DFT results

Within PBE, a (010) film of FeTe2 (about 9 Å thick, with Se for the outermost Te) is found to have a magnetic moment of 0.26 μB per atom. A 2D sheet of HfVTe$_4$ (P2/m, monoclinic) (1 layer) was studied in r2SCAN, where its magnetic moment equals 0.27 μB per atom. Within PBEsol, Li$_2$MnTa$_3$O$_8$ (R3m, rhombohedral) is found to have a magnetic moment of 0.31 μB per atom. Within PBE, a (0001) film of Ag (about 14 Å thick, with Rh for the outermost Ag) (remark: doubtful) is found to have a magnetic moment of 0.22 μB per atom. CrF$_2$ (010) (P2$_1$/c, monoclinic) (11.6 Å film) was studied in HSE06, where its magnetic moment equals 1.33 μB per atom. Ge$_4$ZrNbTi$_2$O$_{16}$ (I222, orthorhombic) was studied in r2SCAN, where its magnetic moment equals 0.04 μB per atom. Li$_2$VAlO$_4$ (100) (Pmmn, orthorhombic) (6.0 Å film) was studied in PBEsol, where its magnetic moment equals 0.25 μB per atom. CoNiCu (11$\bar{2}$0) (P3m1, trigonal) (4.9 Å film) was studied in PBE, where its magnetic moment equals 0.82 μB per atom. L10 MnGa (110) (P4/mmm, tetragonal) (3.8 Å film) was studied in LDA, where its magnetic moment equals 1.65 μB per atom. Within PBEsol, a (001) slab of MgO (about 10 Å thick, with Ni for the outermost Mg) is found to have a magnetic moment of 0.34 μB per atom. A (110) slab of NiAg (about 8 Å thick, with Li for the outermost Ag) was studied in vdW-DF2, where its magnetic moment equals 0.22 μB per atom. Within PBE, Cr$_3$Si (110) (Fm$\bar{3}$m, cubic) (4.0 Å film) (remark: doubtful) is found to have a magnetic moment of 0.51 μB per atom. Within PBE+U, Ba$_2$SbVO$_6$ (Fm$\bar{3}$m, cubic) is found to have a magnetic moment of 0.20 μB per atom. A (010) slab of CrAs (about 7 Å thick) was studied in r2SCAN, where its magnetic moment equals 1.51 μB per atom. Within PBEsol, VSn$_2$S$_2$Se$_4$ (C2/m, monoclinic) is found to have a magnetic moment of 0.12 μB per atom. CdNiCl$_4$ (C2/m, monoclinic) was studied in HSEsol, where its magnetic moment equals 0.33 μB per atom.